compound	symmetry	functional	heat of formation [eV atom⁻¹]
KGaSe2	C2/c	HSE	-1.1